First-principles data

Task: estimate the r²SCAN+rVV10 result for a single O adatom on bare InAs(110) (remark: the saddle lies beneath the surface; may depend on the cell and k-mesh).
Answer: distance to the nearest In atom (at the easiest hop's saddle) 2.12 Å, height above the clean surface's outermost atom (at the easiest hop's saddle) -2.13 Å, Bader charge (at the easiest hop's saddle) -1.18 e and magnitude of its Hirshfeld spin moment (at the easiest hop's saddle) 0.09 μB